Compound & Case & Method & Remark & Chemical shift of the carbon 1s binding energy relative to carbon bound to 3 F and C in Hhfac vapour, with its heavy neighbours 1.34, 1.34, 1.34 and 1.52 Å away [eV] \\
\hline
F-terminated monoclinic HfO$_2$(001) (7.6 bridging F/nm²) & C atom (bonded to 3 F and C; C-F 1.31 to 1.42 Å, C-C 1.55 Å) of intact adsorbed hexafluoroacetylacetone (enol), adsorption density 0.95 nm⁻² & PBEsol ΔSCF on r²SCAN+rVV10 geometries & not checked against measurements; one of several forms of this termination; the surface is metastable, as it has a lower form; at best metastable, as a reacted form is lower & -0.69 \\